Simulation summary

According to LAK with a full core hole on r2SCAN geometries, an O atom (neighbours Zn at 1.89 Å (which has 4 O), Zn at 1.92 Å (4 O), In at 2.04 Å (5 O)) in non-crystalline In–Ga–Zn oxide with [In]:[Ga]:[Zn] = 3:1:2 (quenched sample no. 1, free of defects, convolved with a 1 eV broadening function, energies calibrated on the observed peak of ZnO) (remark: not checked against measurements; a learned potential made the glass) has a X-ray absorption cross-section σ at O K-edge peak 1 of 4 of 0.74 Mb, a X-ray absorption cross-section σ at the 2nd of 4 O K-edge peaks of 0.67 Mb, an oxygen K-edge X-ray absorption cross section at peak 3 of 4 of 0.48 Mb and an O K-edge absorption cross section at the 4th of 4 peaks of 0.48 Mb.
According to ωB97M-V//PBE0-D3(BJ) in PySCF, the gas-phase reaction Al(MeCp)(CH3)2 → Al(MeCp)(CH3) + CH3 (remark: not checked against measurements) has an enthalpy of reaction at 298 K of 334.1 kJ/mol.
At the LAK on r2SCAN geometries level, an O atom (bonded to 4 In at 2.12 to 2.44 Å) in amorphous In-Ga oxide (In:Ga = 3:1) (defect-free, quenched sample 4) (remark: such values missed their lab check; a learned potential made the glass) shows a nuclear quadrupole coupling constant C_Q of ¹⁷O of -1.98 MHz.
At the optB88-vdW//rev-vdW-DF2 level, the reaction SiCl(CH3)2* → Si(CH3)2* + Cl* on Cu(111) (remark: not checked against measurements) shows a reaction energy E_rxn, non-interacting separate adsorbates of 0.20 eV.